PBEsol predicts that ZrTiTa10 (space group C2/m, No. 12) has a mean separation ⟨d⟩ between titanium and its 8 closest neighbors of 2.871 angstrom and a mean separation ⟨d⟩ between zirconium and its 8 closest neighbors of 2.881 angstrom.

r²SCAN predicts that TaTiMo10 (space group C2/m, No. 12) has a mean separation ⟨d⟩ between titanium and its 8 closest neighbors of 2.744 angstrom and a mean separation ⟨d⟩ between tantalum and its 8 closest neighbors of 2.753 angstrom.

r²SCAN gives ZrTi2Co6Sn3 (space group Immm, No. 71) a mean separation ⟨d⟩ between titanium and its 8 closest neighbors of 2.632 angstrom.